Simulation summary

When LaCrO4 (P2_1/c, No. 14) is calculated with HSE, the calculated smallest valence-to-conduction band separation at the same k-point is 2.39 eV and the calculated band gap including spin-orbit coupling is 2.31 eV.